At the r²SCAN+U level, monoclinic Mg₈Ni₃Mn₂O₁₃(104̄) in Cm shows a specific surface energy of 1.04 J/m^2.

At the DFT-r2SCAN level, cubic La₂W₂O₉(321) in I2₁3 (remark: perhaps lowered by a distortion) shows a specific surface energy of 0.86 J/m^2.

According to DFT-PBEsol, cubic Nb₆AlSn(321) in Pm3̄ has a specific surface energy of 2.28 J/m^2.

At the DFT-r2SCAN level, tetragonal Ta₂Ru₄ZnSn(110) in I4₁/amd shows a specific surface energy of 2.48 J/m^2.

At the r²SCAN+rVV10 level, trigonal Ge₂SbAsSe₂(0001) in P3m1 shows a specific surface energy of 0.25 J/m^2.

At the DFT-r2SCAN level, the (130) surface of LuYCo4 in Immm shows a specific surface energy of 1.87 J/m^2.

According to DFT-r2SCAN, orthorhombic Ba₂Ni₂Cu(010) in Cmce (NSP calculation) has a specific surface energy of 0.21 J/m^2.

At the r²SCAN+rVV10 level, triclinic KNaSb₂Se₄(011̄) in P1̄ shows a specific surface energy of 0.29 J/m^2.

At the DFT-r2SCAN level, the (10-13) surface of ScHfB4 in P6/mmm shows a specific surface energy of 3.10 J/m^2.

At the DFT-r2SCAN level, cubic Si₃(BO₃)₄(110) in I4̄3d shows a specific surface energy of 0.76 J/m^2.

According to DFT-r2SCAN, the (100) surface plane of tetragonal caesium lithium tungstate (CsLiWO₄) in I4̄ has a specific surface energy of 0.32 J/m^2.

According to DFT-r2SCAN, the (111̄) surface plane of monoclinic Ba₄Bi₂Cd₂O₁₀(O₂) in Cm (remark: perhaps lowered by a distortion) has a specific surface energy of 0.83 J/m^2.